Calculated properties

r2SCAN+rVV10 gives C10H13N3O3 in P21 an electron effective mass along a direction 10° from [100] of 3.6 mₑ, an effective electron mass in the b direction of 17 mₑ and an electron effective mass along a direction 10° from the reciprocal axis c* of 21 mₑ.
DFT (r2SCAN) predicts that rhombohedral La₃Ca₂Sb₃O₁₄ in R-3m, rhombohedral has an ab-plane effective electron mass of 0.42 mₑ and an electron effective mass along [001] of 0.53 mₑ.
r2SCAN+U gives Rb3KFe2O8 in P-3m1 an ab-plane effective electron mass of 3.9 mₑ.
DFT (r2SCAN) gives Na2Sc2RuO6 in C2/m an electron effective mass along a direction 8° from [100] of 12 mₑ, an effective electron mass in the b direction of 23 mₑ and an electron effective mass along a direction 8° from the reciprocal axis c* of 37 mₑ.
DFT (r2SCAN) gives CsZnPO4 in P21/c a m_e* (5° from a*) of 0.45 mₑ, an effective electron mass in the b direction of 0.46 mₑ and an electron effective mass at 5° from the c axis of 0.51 mₑ.
r2SCAN+rVV10 gives RbNp2Br7 in Cmmm an electron effective mass along a of 4.4 mₑ and an effective electron mass in the b direction of 20 mₑ.
DFT (r2SCAN) gives tetragonal SnZn₂SiP₄ in I-4, tetragonal an ab-plane effective electron mass of 0.56 mₑ and an electron effective mass along [001] of 0.39 mₑ.
DFT (r2SCAN) gives hexagonal TiBaO₃ in P6₃/mmc, hexagonal an ab-plane effective electron mass of 0.82 mₑ and an electron effective mass along [001] of 0.95 mₑ. Experiment gives TiBaO3 (P4mm) an electron mass of 6.5 m_e (n-type).
DFT (r2SCAN) predicts that Sr2Sn3O8 in C2/m has an effective electron mass in the b direction of 0.32 mₑ, an electron effective mass at 4° from the c axis of 0.37 mₑ and a m_e* (4° from a*) of 0.45 mₑ.
DFT (r2SCAN) predicts that monoclinic K₂C₃O₅N₄ in P2₁/c, monoclinic has a m_e* (20° from a*) of 2.5 mₑ, an electron effective mass at 20° from the c axis of 18 mₑ and an effective electron mass in the b direction of 47 mₑ.
r2SCAN+U gives Rb4UBr7 in C2/m an effective electron mass in the b direction of 0.67 mₑ.
DFT (r2SCAN) gives monoclinic Li₃InAs₂O₈ in C2/m, monoclinic an effective electron mass in the b direction of 0.37 mₑ, a m_e* (12° from a*) of 0.48 mₑ and an electron effective mass at 12° from the c axis of 0.58 mₑ.
DFT (r2SCAN) predicts that orthorhombic AuLiS in Fddd, orthorhombic has an effective electron mass in the b direction of 0.18 mₑ, an electron effective mass along [001] of 0.20 mₑ and an electron effective mass along a of 0.43 mₑ.
r2SCAN+rVV10 predicts that Tl3Pb2NpSe6 in C2/m has an effective electron mass in the b direction of 1.0 mₑ, an electron effective mass at 10° from [101] of 1.6 mₑ and an electron effective mass at 12° from [10−1] of 8.0 mₑ.
DFT (r2SCAN) predicts that monoclinic MnTl₂K₂O₆ in C2/m, monoclinic has an electron effective mass along a of 0.35 mₑ, an effective electron mass in the b direction of 0.44 mₑ and an electron effective mass perpendicular to the ab plane of 1.4 mₑ.
r2SCAN+rVV10 predicts that RbPmSe2 in R-3m has an ab-plane effective electron mass of 0.47 mₑ and an electron effective mass along [001] of 0.71 mₑ.